First-principles data

Compound, System, Theory, Bond-breaking Ta···C distance [Å], Bond order (Mayer) of the Ta–C bond undergoing cleavage, Bond-breaking H···N distance [Å], Bond order (Mayer) of the H–N bond undergoing cleavage, Length of the developing tantalum–nitrogen bond [Å], MBO of the forming Ta–N bond
the transition state of the gas-phase protolysis TaCp(CO)4 + N2H4 → Ta(NH2NH)(CO)4 + CpH, singlet path, ωB97X-D3(BJ), 2.73, 0.66, 1.44, 0.28, 2.18, 1.09